First-principles data

normal spinel MgAl$_{2}$O$_{4}$ by diffusion Monte Carlo on cohesion (with LDA's fixed nodes) → cohesive energy E$_{coh}$ from diffusion quantum Monte Carlo 6.13 eV atom⁻¹; vs measured: cohesive energy = 6.101 eV per atom